First-principles data

## BaRhPt$_{2}$Ga$_{4}$ (R$\bar{3}$m), (10$\bar{1}$0) surface, film 4.9 angstroms in thickness
HISS results
calculated band gap: 0.00 eV

## HgZn$_{4}$S$_{3}$Se$_{2}$ (Imm2), (100) surface, film 3.9 angstroms in thickness
HISS results
calculated band gap: 3.35 eV